DFT results

DFT-HSE06 predicts that Pb substituting for In (site 2 of 3) in Ni6AuIn4Bi (P-6m2) (1 in 12) has an energy of substitution of 0.3 eV.
DFT-PBEsol gives the (010) surface of La2IrPd (P21/m) (4.4 Å film) a surface formation energy of 0.9 J/m^2.
optPBE-vdW predicts that the point defect B(C) (next to 6 Nb) in TaNb₂MoC₂ (No. 156) (1 of 8 replaced) (remark: doubtful: it includes the strain energy of another functional's geometry) has an energy of substitution of 0.6 eV.
DFT (LDA) predicts that the (112̄0) surface of PbVAsO₆ (No. 149) (7.5 Å thick) has an ionization potential of 7.1 eV.